Simulation summary

r²SCAN run on TaNbW2S8, two-dimensional structure finished: formation energy per atom = -1.1 eV atom⁻¹
rSCAN run on Ga2AlAs3 in Imm2, #44 (remark: doubtful: it includes the strain energy of another functional's geometry) finished: formation energy per atom = -0.5 eV atom⁻¹
PET-OMAD-S (machine-learned potential) run on HfZr2N3 in P-3m1 finished: formation energy per atom = -2.0 eV atom⁻¹
SCAN run on BN in P-6m2, #187 (remark: doubtful: it includes the strain energy of another functional's geometry) finished: formation energy per atom = -1.4 eV atom⁻¹ [experiment: BN (hexagonal, P63/mmc): formation enthalpy = -254.4 kJ/mol (298 K)]
MACE-MPA-0 (machine-learned potential) run on Ge2SbGaTe5 in P3m1, #156 (remark: doubtful: it includes the strain energy of another functional's geometry) finished: formation energy per atom = -0.2 eV atom⁻¹
PET-OMat-S (machine-learned potential) run on ordered ZnS0.8Se0.2 in R3m, #160 finished: formation energy per atom = -0.8 eV atom⁻¹
LDA run on Pd3Hg in P63/mmc, #194 finished: formation energy per atom = -0.2 eV atom⁻¹
r²SCAN+D3(BJ) run on CaAs2O6 in P-31m, #162 finished: formation energy per atom = -2.0 eV atom⁻¹